Simulation summary

We ran RPBE//r2SCAN+rVV10 on the reaction O-AlMe2* + H2 → O-AlHMe* + CH4 (co-reactant's ligand exchange; following O-H* + AlMe3 → O-AlMe2* + CH4; the grafted Al is bonded to one O and one OH of the surface) on α-cristobalite SiO2(101) surface with 4.9 single silanol groups/nm² (in-plane supercell area of 1.63 nm²) (remark: r2SCAN+rVV10 missed its lab check on barriers; includes a rearrangement after desorption) and found that its overall E_a (max. rise from any state to a later state, incl. desorption) is 1.62 eV.
When the reaction O-H* + W(NtBu)2(NMe2)2 → O-W(NtBu)2(NMe2)* + HNMe2 (first ligand exchange) on amorphous InGaZnO4 with a surface OH density of 6.9 nm⁻² (in-plane supercell area of 1.16 nm²) is calculated with RPBE//r2SCAN+rVV10 (remark: r2SCAN+rVV10 missed its lab check on barriers; one patch of a glass that a learned potential made), the overall E_a (max. rise from any state to a later state, incl. desorption) is 1.71 eV.
We ran RPBE//r2SCAN+rVV10 on the ligand transfer F* + SnCl4 → Cl* + SnFCl3, which hands Cl to a top Al atom (originally bonded to 3 O and 3 F) on fluorinated α-Al2O3(0001) with 15.3 F/nm² (surface area of 1.37 nm² per cell) (remark: r2SCAN+rVV10 missed its lab check on barriers; a lower path may exist; a surface atom is also pulled from its site; the product has a lower form) and found that its overall activation barrier including product desorption (maximum energy increase from any state to a subsequent one) is 2.40 eV.
When the ligand transfer F* + AlCl2(CH3) → Cl* + AlFCl(CH3), which hands Cl to a top Sn atom (originally bonded to 5 O and 1 F) on rutile-structured SnO2(110) after surface fluorination to 9.3 F/nm² (surface area of 1.29 nm² per cell) is calculated with rev-vdW-DF2//r2SCAN+rVV10 (remark: r2SCAN+rVV10 missed its lab check on barriers; a lower path may exist; sensitive to the slab's thickness; the product has a lower form), the overall activation barrier including product desorption (maximum energy increase from any state to a subsequent one) is 2.67 eV.